{"compound": "attack by H2O2, with retention of its O–O bond, that ruptures the Ta–O bond of a TaO(OH)2-OTaO(OH)2 cluster representing Ta2O5 in aqueous medium", "system": "pathway with the entering group first bound to the metal, at 1 M etchant with 3 more explicit waters", "method": "ωB97M-V/SMD//B3LYP-D4", "remark": "this method missed its lab check; includes the metal's uptake of water; the metal may hold too few waters; forms with a further bridge, which can be much lower, were left out", "electronic energy of the fourth transition state relative to the separated reactants (Ta-O breaks and H transfer) [kJ/mol]": -116.3}
{"compound": "oxidation of the Si–Si bond in the silicon cluster model SiF3-SiH2SiH3 by HO2⁻ in aqueous solution", "system": "stepwise oxidative pathway, 1 M etchant, 3 added explicit waters", "method": "ωB97M-V/SMD//B3LYP-D4", "remark": "this method missed its lab check", "electronic energy of the fourth transition state relative to the separated reactants (2 Si-O bonds form, Si-Si breaks, O-O breaks and H transfer) [kJ/mol]": -77.5, "E_elec(PC) rel. to isolated reactants [kJ mol⁻¹]": -672.0}
{"compound": "H3O⁺-mediated Si–O bond hydrolysis in SiF3–OSiH3 (SiO2 cluster model) in aqueous solution", "system": "6 extra explicit H2O, [etchant] = 1 M, associative pathway", "method": "ωB97M-V/SMD//B3LYP-D4", "remark": "this method missed its lab check; no saddle was found, so a constrained structure stands in for it; probably too high, as the hydronium must stay beside the bond", "relative electronic energy of TS4 (Si–O bond breaking, separated reactants set to zero) [kJ mol⁻¹]": -15.5}